Computed values

Task: estimate the DFT (r2SCAN) result for NpB₂Si in #166.
Answer: electronic DOS in a window of about ±0.4 eV centered on the Fermi energy 0.527 states/eV per atom, spin polarisation near the Fermi level 32.33 % and maximum local spin moment 3.511 Bohr magnetons

Q: What does DFT (PBEsol) give for Ga₇N₅P₂ in #119 (-1% uniaxial strain along [001])?
A: The electronic DOS in a window of about ±0.4 eV centered on the Fermi energy is 0.075 states/eV per atom, the strain energy per atom is 0.451 meV atom⁻¹ and the σ_uniaxial (tensile > 0) is -1.143 GPa.

Q: What does HSE06+D3(BJ) give for NbMoSe₄ in #51?
A: The electronic DOS in a window of about ±0.4 eV centered on the Fermi energy is 0.380 states/eV per atom.

Q: What does DFT-LDA give for FeNi₂B in #62 (+1.5% biaxial strain in the (001) plane)?
A: The electronic DOS in a window of about ±0.4 eV centered on the Fermi energy is 0.810 states/eV per atom, the spin polarisation near the Fermi level is -47.92 % and the maximum local spin moment is 2.249 Bohr magnetons.

Task: estimate the WC result for BaZn2 in Imma.
Answer: electronic DOS in a window of about ±0.4 eV centered on the Fermi energy 0.687 states/eV per atom

Task: estimate the MS-B86bl result for Sn₉Si₂C in #156 (-0.8% uniaxial strain along [1-100]).
Answer: electronic DOS in a window of about ±0.4 eV centered on the Fermi energy 0.202 states/eV per atom

Q: What does DFT (r2SCAN) give for Sb2AsTe in P2/m (P2/m order with 67% unlike pairs) (remark: doubtful)?
A: The electronic DOS in a window of about ±0.4 eV centered on the Fermi energy is 0.539 states/eV per atom and the energy relative to the R-3m ordering is 58.95 meV atom⁻¹.

Q: What does DFT (r2SCAN) give for MnRuPtGa in #160?
A: The electronic DOS in a window of about ±0.4 eV centered on the Fermi energy is 0.466 states/eV per atom and the maximum local spin moment is 3.920 Bohr magnetons.

Q: What does HSE12s give for Pu3Pb in P4mm?
A: The electronic DOS in a window of about ±0.4 eV centered on the Fermi energy is 0.666 states/eV per atom and the maximum local spin moment is 5.472 Bohr magnetons.

Task: estimate the DFT-LDA result for Mg₂ZrTaN₄ in #10.
Answer: electronic DOS in a window of about ±0.4 eV centered on the Fermi energy 0.208 states/eV per atom

Task: estimate the DFT-LDA result for BaCrF6 in Fm-3m (spins up-up-down).
Answer: electronic DOS in a window of about ±0.4 eV centered on the Fermi energy 0.523 states/eV per atom, spin polarisation near the Fermi level 33.18 % and maximum local spin moment 1.567 Bohr magnetons

Q: What does BEEF-vdW give for MgTi₂O₄ in #227?
A: The electronic DOS in a window of about ±0.4 eV centered on the Fermi energy is 0.534 states/eV per atom, the spin polarisation near the Fermi level is 57.41 % and the maximum local spin moment is 0.742 Bohr magnetons.

Task: estimate the DFT-LDA result for NbMoO5 in P4/nmm.
Answer: electronic DOS in a window of about ±0.4 eV centered on the Fermi energy 0.311 states/eV per atom

Q: What does hybrid DFT (HSE06) give for HfRuGe in #46?
A: The electronic DOS in a window of about ±0.4 eV centered on the Fermi energy is 0.253 states/eV per atom.

Q: What does rev-vdW-DF2 give for ordered MoReS₃.₅Te₀.₅ in #6?
A: The electronic DOS in a window of about ±0.4 eV centered on the Fermi energy is 0.511 states/eV per atom.

Task: estimate the WC result for V2PtAuNi8 in P-4m2.
Answer: electronic DOS in a window of about ±0.4 eV centered on the Fermi energy 1.042 states/eV per atom

Task: estimate the r2SCAN+D3(BJ) result for Ti6P3Se4S2 in C2/m (on the lattice of Hf6P3Se4S2).
Answer: electronic DOS in a window of about ±0.4 eV centered on the Fermi energy 0.477 states/eV per atom

Q: What does hybrid DFT (HSE06) give for Ge₃Si₂C in #156 (at 8 GPa)?
A: The electronic DOS in a window of about ±0.4 eV centered on the Fermi energy is 0.070 states/eV per atom.

Task: estimate the rVV10 result for C₂₄H₁₂Cl₄N₄O₂S₈ in #2 (at 3 GPa).
Answer: electronic DOS in a window of about ±0.4 eV centered on the Fermi energy 0.072 states/eV per atom

Q: What does hybrid DFT (HSE06) give for Ca₂AuZn₂Sb₃ in #194 (at 0.5 GPa)?
A: The electronic DOS in a window of about ±0.4 eV centered on the Fermi energy is 0.059 states/eV per atom.

Task: estimate the DFT (r2SCAN) result for CoAgAu₅ in #160 (no spin).
Answer: electronic DOS in a window of about ±0.4 eV centered on the Fermi energy 0.744 states/eV per atom and E − E(FM start) 834.9 meV per Co atom

Q: What does TM give for CdTiTeO6 in P-31m?
A: The electronic DOS in a window of about ±0.4 eV centered on the Fermi energy is 0.396 states/eV per atom.

Q: What does DFT (r2SCAN) give for FeZrF₆ in #123 (P4/mmm order with 33% unlike pairs)?
A: The electronic DOS in a window of about ±0.4 eV centered on the Fermi energy is 0.367 states/eV per atom, the spin polarisation near the Fermi level is -76.35 %, the maximum local spin moment is 3.958 Bohr magnetons and the energy relative to the Fm-3m ordering is 143.2 meV atom⁻¹.

Q: What does DFT (r2SCAN) give for WTi₂IrO₈ in #35 (at 15 GPa)?
A: The electronic DOS in a window of about ±0.4 eV centered on the Fermi energy is 0.203 states/eV per atom.